At the r²SCAN on r²SCAN+rVV10 geometries level, a free-standing (001) slab of polar orthorhombic (Pca21) HfO2 with 6 cation layers (polar axis c, 1×2 cell, with 2 × (OH⁻ added on the positive face and H⁺ added on the negative face), doped with 1 Si for Hf per 52 Å² cell, dopants in the outermost cation layer at the polarization's positive face) (remark: the same calculation in r2SCAN+rVV10 missed its lab check) shows a segregation energy from the film's middle (negative if favorable) of -1.305 eV per Si.
At the HSE06-D3//r²SCAN+rVV10 level, SiMe4 adsorbed on Si(110), with one H on each top Si atom (coverage 0.80 per nm², intact) (remark: not checked against measurements) shows an adsorption energy (negative if bound) of -0.37 eV.
At the r²SCAN+rVV10 level, Lu-doped wurtzite Ga0.75Sc0.25N with Lu on 16.7% of cation sites (stress-free, one quasi-random Ga28Sc12Lu8N48 cell, uniform polarization reversal through the layered hexagonal structure) (remark: this method missed its lab check; real films switch at far lower fields) shows an intrinsic coercive field from the path's steepest slope (forward) of 15.2 MV/cm and an intrinsic coercive field from the path's steepest slope (backward) of 15.6 MV/cm.
At the r²SCAN on HSE06 geometries level, the point defect Mn_Ga in α-GaN (charge 0, spin 2, about C3v symmetry, nucleus: Mn with 4 N at 1.91 to 2.01 Å, part of the defect and with the most spin) (remark: not checked against measurements) shows a quadrupole coupling eQVzz/h of ⁵⁵Mn of 101 MHz.
At the LAK on r²SCAN geometries level, an O atom (bonded to 2 Ga and 1 Zn at 1.81 to 1.93 Å) in InGaZnO4 (amorphous, quench rate = 3 K/ps) (defect-free, quenched sample 3) (remark: such values missed their lab check; a learned potential made the glass) shows a quadrupole coupling C_Q of ¹⁷O of 4.81 MHz.
At the r²SCAN+rVV10 level, one H2O molecule in a-SiO2 (at one cell's bottleneck, centred 2.11 Å from the nearest atom of the undisturbed glass, closest contact H to O 1.79 Å) (remark: a learned potential made the glass) shows a length of the hop over the barrier of 1.1 Å, a largest net move of an atom of the glass in the hop over the barrier of 0.5 Å, a barrier of that single hop from its shallower side (at coarser settings) of 0.02 eV and a barrier of that single hop from its deeper side (at coarser settings) of 0.07 eV.
At the B3LYP-D4/C-PCM level, the intermediate in the aqueous cleavage of the Si-N bond of Si(OH)3-NH2 (a cluster model of silicon nitride) by HF2⁻ (3 further explicit waters, etchant at 1 mol/L, associative path; at this point: adduct) shows a Si-N distance (bond to the leaving group) of 1.962 Å, a Si-F distance (new bond) of 1.711 Å and an angle between the new bond and the bond to the leaving group of 176 degrees.
At the RPBE//r²SCAN+rVV10 level, the reaction Mo(PhEt)2 → C16H19Mo* + H* (by C-H scission; Mo(PhEt)2 = bis(ethylbenzene)molybdenum) on bare Pt(111) slab (1.07 nm² cell) (remark: r2SCAN+rVV10 missed its lab check on barriers; crowded by its periodic images; the adsorbed molecule has a nearly broken bond) shows an activation barrier (from the adsorbed state) of 1.18 eV.
According to transition-state theory on r²SCAN+rVV10, the reaction HfCl4 → HfCl3* + Cl* at a full inhibitor layer of bis(dimethylamino)dimethylsilane (bound by SiMe2(NMe2)2 + H* → SiC4H12N* + C2H7N; 1.7 per nm²), less one molecule per cell, on OH-terminated amorphous HfO2 (6.7 OH nm⁻²) (1.19 nm² cell, gas at 10 Pa) (remark: not checked against measurements; one patch of a glass that a learned potential made; with estimated vibrations) has a log10 of the prefactor of the reaction from the adsorbed state in s⁻¹ (250 °C) of 12.7 and a log10 of the rate constant of the reaction from the adsorbed state in s⁻¹ (250 °C) of 8.4.
According to scalar-relativistic r²SCAN, an isolated pair of neutral Ar and I atoms (lowest electronic state found, classical scattering by the repulsive part of the potential, I striking Ar at rest, by laboratory energy) (remark: not checked against measurements) has a nuclear stopping cross section (at 418 eV) of 755 eV Å², a nuclear stopping cross section (at 1253 eV) of 1330 eV Å², a nuclear stopping cross section (at 4177 eV) of 2180 eV Å² and a nuclear stopping cross section (at 12530 eV) of 3160 eV Å².
At the PBE0-D3(BJ)//ωB97X-D3(BJ) level, the gas-phase dissociative ionization e⁻ + P(OMe) → P + OCH3⁺ (rearranged) + 2 e⁻ (remark: not checked against measurements) shows a thermochemical threshold energy at 0 K of 10.58 eV.
According to HSE06 (partly with r²SCAN force constants) + T-matrix and Boltzmann transport, H on P's site in zinc-blende InP (F-43m) (charge +2, H relaxed off the site, no free-carrier scattering, 1e20 defects/cm³) (remark: the same calculation in r2SCAN missed its lab check on dopants that give free carriers; the defect's scattering is probably a little low) has a lattice thermal conductivity at 300 K (free paths limited by boundaries to 20 nm) of 3.27 W/(m K), a lattice thermal conductivity at 300 K (free paths limited by boundaries to 100 nm) of 5.73 W/(m K) and a lattice thermal conductivity at 300 K (free paths limited by boundaries to 1000 nm) of 8.90 W/(m K).
According to PBEsol, randomly placed Sc vacancies in Al3Sc (Pm-3m) (2.9 per 100 lattice sites, or 12% of the Sc sites) has a shortest distance from Sc to the nearest Sc of 4.00 Å, a shortest distance from Sc to the nearest Al of 2.82 Å and a shortest distance from Al to the nearest Al of 2.74 Å.
According to harmonic transition-state theory on optB88-vdW//rev-vdW-DF2, surface decomposition of SiICH3* to SiCH3* + I* on the Si termination of tetragonal-phase MoSi2(112) (remark: the same calculation in rev-vdW-DF2 missed its lab check on barriers; the surface itself rearranges; the saddle is mainly another motion than the bond's breaking) has a log10 of the backward rate constant in s⁻¹ (300 °C, per site at unit coverages) of 8.9.
At the optB88-vdW//rev-vdW-DF2 level, the dissociation step *SiF(CH3)2 → *SiFCH3 + *CH3 on the (0001) facet of Ru (remark: the same calculation in rev-vdW-DF2 missed its lab check) shows an activation barrier from the adsorbed reactant of 0.24 eV.
At the optB88-vdW//rev-vdW-DF2 level, the Hf(NH2)I4*-to-Hf(HI)(NH)I3* step over the Hf/N-terminated HfN(100) facet (remark: the same calculation in rev-vdW-DF2 missed its lab check; the program warned about an electronic state) shows an activation barrier from the adsorbed reactant of 1.58 eV.
At the r²SCAN+rVV10 level, a free-standing (111) film of 5 cation layers cut from polar orthorhombic (Pca21) ZrO2 (polar axis c, 1×2 cell, with 1 × (OH⁻ added on the positive face and H⁺ added on the negative face) per 92 Å² cell) (remark: not checked against measurements; includes the effect of the field from its faces' net charge) shows an excess stress per face along the cell's 7.17 Å edge (positive if tensile) of 4.01 N/m, an excess stress per face perpendicular to the cell's 7.17 Å edge (positive if tensile) of 3.01 N/m and a magnitude of the shear excess stress per face along the cell's 7.17 Å edge of 0.09 N/m.
According to PBEsol, polar orthorhombic (Pca21) ZrO2 with Si on 6.25% of the cation sites (clamped to the polar phase's (001) plane at +1% biaxial strain, in its own lowest orientation, one quasi-random Zr30Si2O64 cell) (remark: not checked against measurements; the best-oriented polar phase is strongly distorted) has a shortest edge of the pseudocubic cell of 5.009 Å, a middle edge of the pseudocubic cell of 5.089 Å and a longest edge of the pseudocubic cell of 5.343 Å.
According to r²SCAN ΔSCF on r²SCAN+rVV10 geometries, a C atom (bonded to 2 C and N, and to Ir of the surface) of intact adsorbed aniline on Ir(111), with a quarter layer of O in fcc hollows (2×2) (coverage 0.98 per nm²) (remark: not checked against measurements; a bond of the surface opens) has a core-level C 1s binding-energy shift (relative to C bonded to N and 2 C in gaseous aniline, after adding the adsorbate-free surface's work function) of 0.11 eV, an initial-state part of the C 1s shift (relative to C bonded to N and 2 C in gaseous aniline, after adding the adsorbate-free surface's work function) of 3.11 eV and a final-state (screening) part of the C 1s shift (relative to C bonded to N and 2 C in gaseous aniline, after adding the adsorbate-free surface's work function) of -3.00 eV.
At the rev-vdW-DF2//r²SCAN+rVV10 level, the etch step *TiF2 + *O + HF(g) + HF(g) → *TiF2-F + *O-H + HF(g) (HF splitting its H-F bond over TiF2 and O, with a second HF as the proton's relay) on fluorinated anatase TiO2(101), with 5.2 terminal F and 5.2 bridging F per nm² (1.16 nm² cell) (remark: not checked against measurements) shows an activation barrier (from the adsorbed state) of 1.22 eV, a transition-state energy (relative to the separated reactants) of 0.65 eV and a reverse barrier (from the adsorbed products) of 0.39 eV.
According to r²SCAN molecular dynamics, one impact of a neutral 25 eV He atom on bare W(100) (incident along the normal, on a line that passes 0.42 Å from W at the top and 1.76 Å from W 1.5 Å below the top, slab at 0 K, depths below the host's highest atom, negative above it) (remark: one trajectory, not a mean) has a gain in potential energy (at 13 fs) of 1.16 eV, a gain in potential energy (at 15 fs) of 0.48 eV, a gain in potential energy (at 16.9 fs) of 0.22 eV, a gain in potential energy (at 20.8 fs) of 0.17 eV, a gain in potential energy (at 22.7 fs) of 0.19 eV and a gain in potential energy (at 62.9 fs) of 1.10 eV.
According to r²SCAN+rVV10, a rocksalt (RS) GaN supercell with 6.25 substitutional Be atoms per 100 cation sites and 2.08 compensating vacancies per 100 N sites (stress-free, one quasi-random Ga45Be3N47 cell) (remark: not checked against measurements) has a lattice constant a of 4.214 Å.
At the r²SCAN with HSE06 band edges level, the point defect P_O in cubic In2O3 (in the growth that favours it most, with chemical potentials relative to the elements of -1.35 eV for P and -3.07 eV for O) (remark: an unsure finite-size correction; not checked against measurements) shows a formation energy with Fermi level at valence band top (charge +5) of -6.90 eV, a formation energy with Fermi level at valence band top (charge +4) of -4.89 eV and a formation energy with Fermi level at valence band top (charge +3) of -3.17 eV.
According to DD-PBE0 on HSE06 geometries, the point defect V_Ga in cubic GaAs (charge -1, spin 1, about C3v symmetry, nucleus: As with 3 Ga at 2.43 Å, 3.63 Å from the atom with the most spin) (remark: probably depends on the cell's size; rough, as it's sensitive to the k-mesh) has a quadrupole coupling eQVzz/h of ⁷⁵As of -44.7 MHz.
According to r²SCAN+rVV10, the reaction [Cl]* + Ru(EtCp)2 → EtCp* + [Cl]Ru(EtCp) (Ru(EtCp)2 = bis(ethylcyclopentadienyl)ruthenium) at a full inhibitor layer of chlorotrimethylsilane (bound by SiMe3Cl → SiC3H9* + Cl*; 2.2 per nm²) on bare TiN(100) slab (1.78 nm² cell) (remark: not checked against measurements; from a constrained structure, not a true saddle; the reference layer relaxed to a lower form) has a transition-state energy (relative to the separated reactants) of 2.63 eV and an activation barrier (from the adsorbed state) of 3.41 eV.
At the LAK ΔSCF on r²SCAN geometries level, a Zn atom (with a share of the trapped electrons; neighbours O at 1.94, 2.03 and 2.07 Å; nearest metal Zn at 2.59 Å; 4.35 Å from the defect) at interstitial H (charge -1; as a hydroxyl; nearest metals Zn at 2.3 Å, Zn at 2.4 Å, Ga at 2.6 Å, Ga at 2.6 Å and Ga at 2.9 Å) in amorphous Ga-Zn oxide (Ga:Zn = 1:2) (remark: not checked against measurements; a learned potential made the glass; metals trap two of the electrons, and in HSE06 such forms are almost never as stable as charge +1; without the cell's charged background, about 0.2 eV higher per unit of positive charge) shows a core-level Zn 2p binding-energy shift (relative to its element's mean in the defect-free film) of -0.07 eV.
At the r²SCAN+rVV10 level, a (001)-oriented ferroelectric Hf0.5Zr0.5O2 film (Pca2_1) sandwiched between short-circuited NbN(001) electrodes (8 cation planes thick, ordered alloy, rock-salt NbN strained to fit the film, abrupt single-domain model, polarization counted from cubic fluorite, planes counted from the interface that the polarization points away from) (remark: not checked against measurements; the electrode is strained by up to 6.6%; the film became distorted at an interface) shows a density of states at the Fermi level in cation plane 7 of 0.0089 per eV per cation and a density of states at the Fermi level in cation plane 8 of 0.097 per eV per cation.
According to rev-vdW-DF2, CH3CCHC(CH3)O(ads) → CH3CCHC(CH2)O(ads) + H(ads) on CoSi(100) with mixed Co/Si termination (remark: this method missed its lab check) has an activation barrier from the adsorbed reactant of 0.53 eV.
According to HSE06, the point defect Ni_i in cubic TiSrO3 has a distance from the Ni atom to its nearest neighbour, O (charge +4) of 1.75 Å, a distance from the Ni atom to its nearest neighbour, O (charge +3) of 1.75 Å, a distance from the Ni atom to its nearest neighbour, O (charge +2) of 1.85 Å and a distance from the Ni atom to its nearest neighbour, O (charge +1) of 2.00 Å.
According to TASK, V_O with added H near the a-Al2O3/a-InGa3Zn2O8 interface (4.9 Å into the amorphous InGa3Zn2O8 from interface 1) (remark: one site in one model; the glass itself may hold the carrier; the passivant doesn't stay bonded at the defect; includes a wider rearrangement of the stack; its depth differs with its charge; the same calculation in HSE06 missed its lab check) has a transition level above valence band of amorphous InGa3Zn2O8 (+3/+1) of 2.00 eV.
According to rev-vdW-DF2 with HSE06 band edges, the point defect B_Ta in B-Ta2O5 (with the pure elements as reservoirs) (remark: not checked against measurements) has a formation energy with Fermi level in mid gap of 4.94 eV and a most stable charge with Fermi level in mid gap of -2 e.
According to r²SCAN + defect scattering theory, carbon displaced off-center from the silicon lattice site in W5Si3 (I4/mcm) (the 8h Si site) (remark: not checked against measurements; spin-orbit coupling would change it) has a residual resistivity in the dilute limit (averaged over directions) of 41.8 μΩ cm per at.%, a residual resistivity in the dilute limit (along a) of 39.8 μΩ cm per at.% and a residual resistivity in the dilute limit (along c) of 45.9 μΩ cm per at.%.